## BCl3 adsorbed on AlN(0001), with OH on three in four of the top Al atoms and H2O on the rest, coverage 1.00 per nm², intact
r²SCAN+rVV10 results
remark: the slab has an unscreened polarization field; the surface is metastable, as it has a lower form; a bond of the surface opens
minimum B-O distance between adsorbate B and surface O: 1.35 Å
O-H(surf)···Cl hydrogen bond length (shortest, H···Cl): 2.00 Å
largest change in B-Cl bond length on adsorption: 0.216 Å